DFT results

* a shorted capacitor of wurtzite Al0.67Sc0.33N (0001) on Ti-ended TiN(111) and under W(110), 8 cation planes thick, ordered alloy with zigzag chains of the rarer cation, rock-salt TiN and bcc W strained to fit the film, abrupt single-domain model, polarized away from the top interface: r²SCAN+rVV10 (remark: not checked against measurements; the bottom electrode is strained by up to 5.6%) out-of-plane electric field in the film (negative if it opposes the polarization) 4.4 MV/cm
* non-crystalline Al2O3 layer over a non-crystalline In3GaZn2O8 underlayer, O atom (bonded to 1 H at 0.98 Å, 1 Zn at 2.00 Å and 2 In at 2.11 to 2.50 Å; bonded to the added H; 6.6 Å into the amorphous In3GaZn2O8 from the other interface) at W on In's site with added H (charge +4; 7.1 Å into the amorphous In3GaZn2O8 from the interface) in a stack: HSE06 ΔSCF (remark: atoms' shifts narrowly missed their lab check; one small model of the interface; includes a wider rearrangement of the stack) core-level O 1s binding-energy shift (relative to the same atom without the defect) 3.07 eV
* decomposition of chemisorbed or physisorbed HfH(NH) to surface-bound Hf(NH) and H on Hf/N-terminated HfN(100): RPBE//rev-vdW-DF2 activation barrier from the adsorbed reactant 1.04 eV
* O3 on GaAs(100)-(2×2) whose outermost layer consists of As-S pairs, adsorbed without dissociation, 0.78/nm²: ωB97M-V//r²SCAN+rVV10 (remark: not checked against measurements; at best metastable, as a reacted form is lower in r2SCAN+rVV10) adsorption energy (negative if bound) -1.76 eV